Crystal, Method, Energy from the start [eV]
"Si: silicon with 1 Al and 1 F added, in charge state +1, structure 2f0418", r2SCAN, 0.07